DFT results

## IrCp adsorbed on Si-terminated IrSi(011) (axes b < a < c)
rev-vdW-DF2 results
nearest surface Si distance from adsorbate Ir: 2.34 Å
shortest iridium-iridium bond from adsorbate to surface: 2.79 Å
longest Ir-C bond length in the adsorbate: 2.26 Å
maximum C–C bond distance in the adsorbate: 1.44 Å